{"formula": "MgNi", "sg": "P63/mmc", "xc": "DFT (LDA)", "remark": "doubtful: it includes the strain energy of another functional's geometry", "formation energy from the elements [eV per atom]": -0.2}
{"formula": "ScInAl", "sg": "P-6m2, no. 187", "case": "(11-20) slab, 13.9 Å film", "xc": "DFT-HSE06", "density of electronic states g(E) within roughly 0.2 eV on either side of the Fermi level [states/eV per atom]": 0.378}
{"formula": "Ti2Bi", "sg": "I4/mmm, no. 139", "case": "(100) slab, 10.2 Å film", "xc": "HISS", "remark": "doubtful: it includes the strain energy of another functional's geometry", "surface formation energy [J/m^2]": 1.5}
{"formula": "TaSi2C3", "sg": "Cmc2_1, no. 36", "case": "(110) slab, 4.9 Å film", "xc": "DFT-r2SCAN", "density of electronic states g(E) within roughly 0.2 eV on either side of the Fermi level [states/eV per atom]": 0.330}
{"formula": "MnFeCo3NiPd2", "sg": "C2/m", "xc": "DFT-PBEsol", "average distance between Ni and its 12 nearest neighbours [Å]": 2.564, "average distance between Pd and its 12 nearest neighbours [Å]": 2.564}
{"formula": "HfZrS3Se", "sg": "C2/m, no. 12", "case": "two-dimensional crystal, 5 layers", "xc": "DFT (LDA)", "calculated VBM–CBM gap [eV]": 0.5}
{"formula": "Hf4MnFe3", "sg": "P4/mmm", "case": "(110) surface, 6.6 Å film", "xc": "DFT-r2SCAN", "remark": "doubtful", "surface formation energy [J/m^2]": 2.0}
{"formula": "CrIr8", "sg": "I4/mmm", "case": "Cu substituting for Ir (next to 1 Cr and 11 Ir), 1 in 24", "xc": "DFT-r2SCAN", "length of lattice vector a [Å]": 8.094, "unit-cell parameter c [Å]": 3.803, "avg. dopant–NN distance (12 neighbors) [Å]": 2.724, "volume change per atom [%]": -0.431}
{"formula": "Ba2PtNi", "sg": "R3m, no. 160", "case": "(11-20) slab, 6.5 Å film", "xc": "DFT-HSE06", "density of electronic states g(E) within roughly 0.2 eV on either side of the Fermi level [states/eV per atom]": 0.488, "electron spin polarization in an energy window around EF [%]": 0.87, "largest atomic spin magnetic moment [Bohr magnetons]": 0.952}
{"formula": "MnFe3B4", "sg": "Pc", "xc": "PBEsol+DMFT", "calculated VBM–CBM gap [eV]": 0.0}
{"formula": "ZnBi2O4", "sg": "C2/m", "case": "(010) surface, 3.4 Å film", "xc": "HSE12s+SOC", "calculated VBM–CBM gap [eV]": 3.3}
{"formula": "HfMnIr2", "sg": "Fm-3m", "case": "Rh substituting for Ir, 1 in 16", "xc": "DFT-r2SCAN", "substitutional energy [eV]": -0.1}